First-principles data

HgSb2S4 in C2/m
functional: DFT-r2SCAN
formation enthalpy: -0.3 eV per atom

SrAuZn2Ge in I4mm
functional: DFT-HSE06
remark: doubtful: it includes the strain energy of another functional's geometry
formation enthalpy: -0.5 eV per atom

TaNiB in Cmcm
functional: PET-OMat-S (machine-learned potential)
formation enthalpy: -0.6 eV per atom

CuAsTe in Pmn2_1
functional: SevenNet-0 (machine-learned potential)
formation enthalpy: 0.0 eV per atom

AlPS2Se2 in C2
functional: N12
remark: doubtful: it includes the strain energy of another functional's geometry
formation enthalpy: -0.4 eV per atom

Mg4GeSiO8 in P3m1
functional: DFT-r2SCAN
formation enthalpy: -2.8 eV per atom

La2NiZnSi2 in Pmm2
functional: DFT-r2SCAN
formation enthalpy: -0.7 eV per atom

IrZn2Ge in P63/mmc
functional: OFR2
formation enthalpy: -0.2 eV per atom

YNi4Cu in F-43m
functional: DFT (LDA)
formation enthalpy: -0.3 eV per atom

SrNi in P6_3/mmc
functional: DFT-HSE06
formation enthalpy: 0.1 eV per atom

YAlWO6 in P312
functional: DFT-r2SCAN
formation enthalpy: -3.1 eV per atom

BaCaP2As2 in P-1
functional: DFT-PBEsol
formation enthalpy: -0.7 eV per atom

ScGa2N3 in Immm
functional: DFT-PBEsol
formation enthalpy: -0.8 eV per atom

BeZnSi2Sb3P in P1
functional: DFT-r2SCAN
formation enthalpy: -0.1 eV per atom

BeZn4S5 in I-4m2
functional: r2SCAN+D3(BJ)
remark: doubtful: it includes the strain energy of another functional's geometry
formation enthalpy: -1.1 eV per atom

YWN3 in P21/m
functional: PET-OMAD-S (machine-learned potential)
formation enthalpy: -1.1 eV per atom

HfTi4ZrN6 in P4/mmm
functional: PET-OMAD-S (machine-learned potential)
formation enthalpy: -1.9 eV per atom

Sr2La2O2Te3 in C2/m
functional: SevenNet-l3i5 (machine-learned potential)
formation enthalpy: -2.3 eV per atom

Cd6SeTe3S2 in C2
functional: PET-MAD-S 1.6 (machine-learned potential)
formation enthalpy: -0.5 eV per atom

NbAl in Pnma
functional: rSCAN
remark: doubtful: it includes the strain energy of another functional's geometry
formation enthalpy: -0.3 eV per atom

Zr3TiSe8 in R-3m
functional: rVV10
formation enthalpy: -1.2 eV per atom

LaSc4P4As in Imm2
functional: DFT-r2SCAN
formation enthalpy: -1.6 eV per atom

InSbSe3 in Cmc2_1
functional: MS1
remark: doubtful: it includes the strain energy of another functional's geometry
formation enthalpy: -0.3 eV per atom

RbLiPdF6 in P312
functional: r2SCAN+D3(BJ)-ATM
formation enthalpy: -2.3 eV per atom